Calculated properties

Q: What does BEEF-vdW on rev-vdW-DF2 geometries give for an ordered monolayer of the sulfonic acid C4H10O3S (R-SO3H → RSO3* + ½ H2, R = butyl) on clean aluminum (111) surface (4.15 molecules per square nanometre, with 2 in the computational cell) (remark: not checked against measurements)?
A: The work function Φ of the uncoated substrate is 4.27 eV.

Q: What does rev-vdW-DF2 give for an ordered monolayer of the phosphonic acid C10H6F17O3P (R-PO(OH)2 → RPO3H* + ½ H2, R = 1H,1H,2H,2H-perfluorodecyl) on clean iridium (111) surface (3.14 molecules per square nanometre, with 2 in the computational cell) (remark: not checked against measurements)?
A: The work function Φ of the uncoated substrate is 5.79 eV.

Q: What does optB88-vdW on rev-vdW-DF2 geometries give for an ordered monolayer of the thiol C12H23F3S (R-SH → RS* + ½ H2, R = 12,12,12-trifluorododecyl) on clean platinum (111) surface (4.28 molecules per square nanometre, with 2 in the computational cell) (remark: not checked against measurements; noisy by about 0.05 eV)?
A: The work function Φ of the uncoated substrate is 6.00 eV.